Within r²SCAN, the recoil ejection of CuH from the surface of initially bare Cu(110), then modified (added H: 1.4 per nm²) (kick along the outward normal to the group CuH as a whole with ligands that it shared with its neighbours, which has 7 Cu-Cu and 2 H-Cu bonds to the surface and whose Cu lies 0.51 Å below the highest atom, 0.72 nm² cell at 0 K) (remark: this method missed its lab check on differences between elements' cohesive energies) is found to have a single-point removal energy of neutral CuH with no geometry optimization of 4.29 eV.
Within rev-vdW-DF2, the band of the antisymmetric Mo-N stretch of N bonded to two C and Mo (mixed with the symmetric N-C stretch of CH3 bonded to N; rock of CH3 bonded to N; one mode per cell) at the reacting site after the step O-Mo(NMe2)3* → O-MoH(NMe2)2* + MeN=CH2 (earlier: Mo(NMe2)4 binds at O-H and loses NMe2 as HNMe2) on SiO2(101) (α-cristobalite, 4.9 single silanols/nm²) (lateral cell size 1.6 nm²) (remark: such values missed their lab check in r2SCAN+rVV10; the product may have lower forms) is found to have a harmonic vibrational frequency of 580 cm-1.